Simulation summary

PET-OMat-S (machine-learned potential) run on tungsten vanadium carbide (W3VC4) (No. 25) (remark: without LO-TO splitting) finished: top zone-centre optical mode = 776 cm⁻¹
GGA-PBEsol run on aluminum scandium indium nitride (AlScIn2N4) (No. 65) (remark: without LO-TO splitting) finished: top zone-centre optical mode = 646 cm⁻¹
GGA-PBEsol run on ZrTaVSi6 (P2) (remark: without LO-TO splitting) finished: top zone-centre optical mode = 417 cm⁻¹
GGA-PBEsol run on InGa3Sb3As (Pmm2), +1.5% uniaxial strain along [100] (remark: without LO-TO splitting) finished: top zone-centre optical mode = 232 cm⁻¹
r2SCAN+rVV10 run on Ni2Te (Cmcm), +0.5% biaxial strain in the (010) plane (remark: without LO-TO splitting) finished: top zone-centre optical mode = 276 cm⁻¹
EAM (force field) run on Ta-Mo-Pd compound Ta4MoPd (No. 123) (remark: without LO-TO splitting) finished: top zone-centre optical mode = 184 cm⁻¹
r²SCAN run on In4As2PSb (I-4) (remark: without LO-TO splitting) finished: top zone-centre optical mode = 295 cm⁻¹
r2SCAN+D3(BJ)-ATM run on KYS2 (R-3m), -1% biaxial strain in the (11-20) plane (remark: without LO-TO splitting) finished: top zone-centre optical mode = 281 cm⁻¹
r²SCAN run on BiInO3 (Pna21), +1.5% biaxial strain in the (010) plane (remark: without LO-TO splitting) finished: top zone-centre optical mode = 585 cm⁻¹
optB86b-vdW run on cobalt tungsten silicide (Co2WSi3) (No. 115) (remark: without LO-TO splitting) finished: top zone-centre optical mode = 399 cm⁻¹
SevenNet-0+D3(BJ) (machine-learned potential) run on iridium tin telluride (IrSnTe) (No. 14) (remark: without LO-TO splitting) finished: top zone-centre optical mode = 203 cm⁻¹
MACE-MPA-0 (machine-learned potential) run on WNi8 (I4/mmm) (remark: without LO-TO splitting) finished: top zone-centre optical mode = 255 cm⁻¹
PET-OMat-S (machine-learned potential) run on W-Ir-Ni compound W2IrNi (No. 25), uniaxial [100] strain of +1.5% (remark: without LO-TO splitting) finished: top zone-centre optical mode = 210 cm⁻¹
r²SCAN run on Ir-Rh-Al compound IrRh2Al3 (No. 123) (remark: without LO-TO splitting) finished: top zone-centre optical mode = 418 cm⁻¹
GGA-PBEsol run on SrNi (P63/mmc) (remark: without LO-TO splitting) finished: top zone-centre optical mode = 286 cm⁻¹
MACE-MPA-0 (machine-learned potential) run on CuZnHgBTe4 (No. 82) (remark: without LO-TO splitting) finished: top zone-centre optical mode = 455 cm⁻¹
GGA-PBEsol run on Rb2InBiI6 (R3), at 1 GPa (remark: without LO-TO splitting) finished: top zone-centre optical mode = 117 cm⁻¹
GGA-PBEsol run on Ba2Mg3Zn (R-3m) (remark: without LO-TO splitting) finished: top zone-centre optical mode = 231 cm⁻¹
HSE06+D3(BJ) run on ZrCl3Br (No. 31), using the SnCl3Br cell parameters (remark: without LO-TO splitting) finished: top zone-centre optical mode = 423 cm⁻¹
GGA-PBEsol run on magnesium cadmium mercury telluride (Mg2Cd3HgTe6) (No. 156) (remark: without LO-TO splitting) finished: top zone-centre optical mode = 268 cm⁻¹
PET-MAD-S 1.6 (machine-learned potential) run on Tl2H2I3Br (No. 42), -0.5% isotropic strain within the (001) plane (remark: without LO-TO splitting) finished: top zone-centre optical mode = 1288 cm⁻¹
GGA-PBEsol run on Si5CGe4 (No. 119), pressure: 3 GPa (remark: without LO-TO splitting) finished: top zone-centre optical mode = 531 cm⁻¹
GGA-PBEsol run on ScAlWO6 (P-31c) (remark: without LO-TO splitting) finished: top zone-centre optical mode = 811 cm⁻¹
GGA-PBEsol run on Ba2CN2Cl2 (No. 12) (remark: without LO-TO splitting) finished: top zone-centre optical mode = 2018 cm⁻¹
MACE-MPA-0 (machine-learned potential) run on Ca2PF (Pmmn) (remark: without LO-TO splitting) finished: top zone-centre optical mode = 330 cm⁻¹
GGA-PBEsol run on cubic K2LiAlF6 (remark: without LO-TO splitting) finished: top zone-centre optical mode = 565 cm⁻¹
MACE-MPA-0 (machine-learned potential) run on ScGeIO6 (No. 149) (remark: without LO-TO splitting) finished: top zone-centre optical mode = 602 cm⁻¹
SevenNet-0+D3(BJ) (machine-learned potential) run on cubic CsCdCl3 (remark: without LO-TO splitting) finished: top zone-centre optical mode = 210 cm⁻¹
MACE-MPA-0 (machine-learned potential) run on Li2RuZnC6N6 (No. 225) (remark: without LO-TO splitting) finished: top zone-centre optical mode = 2149 cm⁻¹
r²SCAN run on barium titanium platinum oxide (Ba2TiPtO6) (No. 225) (remark: without LO-TO splitting) finished: top zone-centre optical mode = 746 cm⁻¹
r²SCAN run on NaAlAsH (No. 186) (remark: without LO-TO splitting) finished: top zone-centre optical mode = 1675 cm⁻¹
PET-OMat-S (machine-learned potential) run on Li7O2Cl3 (I4/mmm) (remark: without LO-TO splitting) finished: top zone-centre optical mode = 584 cm⁻¹